Computed values

Compound  Space group  Functional  Result
SnSi<sub>2</sub>Ge<sub>3</sub>  P1, #1  DFT (PBEsol)  length of lattice vector a 4.048 Å; lattice parameter b 5.745 Å; c 7.012 Å; mass per unit volume 4.615 g/cm^3; mean nearest-neighbor separation 2.427 Å; average distance from Sn to its 4 nearest neighbors 2.604 Å
ordered Zr<sub>0.5</sub>Ti<sub>0.5</sub>GeSi  C2, #5  PET-OMAD-S (machine-learned potential)  volume 16 Å³ per atom